Crystal & System & Theory & Remark & Segregation energy relative to a substitutional site in bulk Cu (negative = favorable segregation) [eV] \\
\hline
manganese impurity at the CSL Σ5 (310)[001] symmetric tilt boundary in fcc copper & substituting on the most compressed Cu site, one solute atom per 0.81 nm² & r²SCAN & this method missed its lab check & 0.20 \\